Calculated properties

r2SCAN with HSE06 band edges predicts that Ti at an interstitial site (Ti$_\text{i}$) in t-hafnium(IV) oxide (remark: a lower state may be missing; less sure for a partly filled d or f shell; a charge may not be stable; the host's gap may be too narrow) has a (3+/4+) level relative to the valence band maximum of 3.48 eV, a (3+/4+) level's depth below the conduction band minimum of 2.88 eV, a (2+/3+) level relative to the valence band maximum of 3.69 eV and a (2+/3+) level's depth below the conduction band minimum of 2.67 eV. DD-r2SCAN gives S incorporated on the Si sublattice (S$_\text{Si}$) in 4H-carborundum (No. 186) (lowest-energy configuration for each charge state) (remark: the same atoms are lower as another defect; not checked against measurements) a (0/+) level relative to the valence band maximum of 2.35 eV, a pressure dependence of the (+1/0) level above E$_V$, d(E$_T$ − E$_V$)/dP of 13 meV/GPa and a linear pressure coefficient of E$_{CBM}$ − ε(+1/0) of -10 meV/GPa. In the lab, SiC (4H, P63mc) shows a defect level below the conduction band of 410 meV, or 0.41 eV (for S, donor, deeper level, assigned to cubic site, Hall effect). HSE06 predicts that Sb on Al's site in YAG (Y3Al5O12) (Ia-3d) (on the 16a site with 6 O neighbours at a mean 1.92 Å) (remark: the host's gap may be too narrow) has a (0/2+) level relative to the valence band maximum of 4.14 eV and a (0/2+) level's depth below the conduction band minimum of 2.16 eV. r2SCAN+rVV10 + SOC predicts that Na_W in free-standing monolayer 2H-WS$_2$ (remark: such values missed their lab check) has a (0/+) level relative to the valence band maximum of -0.15 eV, a (0/+) level's depth below the conduction band minimum of 1.86 eV, an absolute (+1/0) transition level (vacuum level = 0) of -5.88 eV, a (-/0) level relative to the valence band maximum of 0.83 eV, a (-/0) level's depth below the conduction band minimum of 0.88 eV and an absolute (0/-1) transition level (vacuum level = 0) of -4.90 eV. DD-r2SCAN gives Ge incorporated on the N sublattice (Ge$_\text{N}$) in β-trisilicon tetranitride (N site surrounded by 3 Si atoms averaging 1.73 Å away, m$_{tot}$(q = +2) = 1 μB, m$_{tot}$(q = +1) = 0 μB) (remark: one charge is never the lowest (negative U)) a (+/2+) level relative to the valence band maximum of 0.78 eV and a (+/2+) level's depth below the conduction band minimum of 6.17 eV. r2SCAN gives Mn on Ga's site next to a vacancy of Ga in wurtzite GaN (P63mc) (net spin 1 μB at charge +2 and 2 μB at charge +1) (remark: the spin is unsure; may be a broken-symmetry spin state; this method missed its lab check) a (+/2+) level relative to the valence band maximum of 0.00 eV and a (+/2+) level's depth below the conduction band minimum of 2.36 eV. r2SCAN predicts that Ir incorporated on the Ga sublattice (Ir$_\text{Ga}$) in InGaZnO$_4$ (indium gallium zinc oxide) (No. 10) (ordered cations, spin moment of 0 μB in the +2 charge state and 1 μB in the +1 charge state) (remark: this method missed its lab check) has a (+/2+) level relative to the valence band maximum of 0.56 eV and a (+/2+) level's depth below the conduction band minimum of 1.23 eV. r2SCAN+rVV10 + SOC gives a vacancy of Mo beside O on S's site in free-standing monolayer 2H-MoS2 (remark: such values missed their lab check) a (2-/-) level relative to the valence band maximum of 1.87 eV, a (2-/-) level's depth below the conduction band minimum of -0.14 eV and an absolute (-1/-2) transition level (vacuum level = 0) of -4.26 eV. r2SCAN with HSE06 band edges predicts that Co incorporated on the Al sublattice (Co$_\text{Al}$) in ordered Ga$_{0.125}$Al$_{0.875}$N (No. 8) (ordered alloy, Wyckoff position 2a, coordinated by 4 N at an average distance of 1.90 Å) (remark: less sure for a partly filled d or f shell; the host's gap may be too narrow; this method missed its lab check) has a (+/2+) level relative to the valence band maximum of 0.41 eV, a (+/2+) level's depth below the conduction band minimum of 4.82 eV, a (0/+) level relative to the valence band maximum of 1.08 eV, a (0/+) level's depth below the conduction band minimum of 4.15 eV, a (-/0) level relative to the valence band maximum of 2.39 eV and a (-/0) level's depth below the conduction band minimum of 2.84 eV. DD-r2SCAN predicts that an O–H defect pair (O$_\text{i}$–H$_\text{i}$) in sapphire (aluminum(III) oxide) (lowest-energy configuration for each charge state) (remark: not checked against measurements) has a (-/+) level relative to the valence band maximum of 4.60 eV, a pressure dependence of the (+1/-1) level above E$_V$, d(E$_T$ − E$_V$)/dP of 5 meV/GPa and a linear pressure coefficient of E$_{CBM}$ − ε(+1/-1) of 45 meV/GPa. HSE06 gives Tc incorporated on the Si sublattice (Tc$_\text{Si}$) in zincblende Si$_{0.5}$Ge$_{0.5}$ (ordered alloy, total magnetic moment 2 μB for q = +1 and 1 μB for q = 0) a (0/+) level relative to the valence band maximum of 0.03 eV and a (0/+) level's depth below the conduction band minimum of 1.06 eV. DD-RSH-CAM gives Ti on B's site in Al7BN8 (Cm) (an ordered alloy) (remark: less sure for a partly filled d or f shell; this method missed its lab check) a (0/+) level relative to the valence band maximum of 3.41 eV, a (0/+) level's depth below the conduction band minimum of 2.51 eV, a (-/0) level relative to the valence band maximum of 4.81 eV and a (-/0) level's depth below the conduction band minimum of 1.11 eV. rev-vdW-DF2 predicts that Br_N defect in a freestanding h-BN monolayer (remark: such values missed their lab check) has a (+/2+) level relative to the valence band maximum of -1.05 eV, an absolute (+2/+1) transition level (vacuum level = 0) of -7.03 eV, a (0/+) level relative to the valence band maximum of -0.48 eV, an absolute (+1/0) transition level (vacuum level = 0) of -6.45 eV, a (-/0) level relative to the valence band maximum of 4.39 eV and an absolute (0/-1) transition level (vacuum level = 0) of -1.58 eV. r2SCAN+rVV10 + SOC predicts that Ir_W in free-standing monolayer 2H-WSe$_2$ (remark: such values missed their lab check) has a (-/0) level relative to the valence band maximum of 0.97 eV, a (-/0) level's depth below the conduction band minimum of 0.44 eV, an absolute (0/-1) transition level (vacuum level = 0) of -4.12 eV, a (2-/-) level relative to the valence band maximum of 1.94 eV, a (2-/-) level's depth below the conduction band minimum of -0.53 eV and an absolute (-1/-2) transition level (vacuum level = 0) of -3.15 eV. DD-r2SCAN gives a vacancy–N defect pair (V$_\text{O}$–N$_\text{O}$) in monoclinic gallium sesquioxide (lowest-energy configuration for each charge state) (remark: its two charges lie on unlike sites or axes; not checked against measurements) a (+/2+) level relative to the valence band maximum of 2.28 eV, a pressure dependence of the (+2/+1) level above E$_V$, d(E$_T$ − E$_V$)/dP of 2 meV/GPa and a linear pressure coefficient of E$_{CBM}$ − ε(+2/+1) of 43 meV/GPa.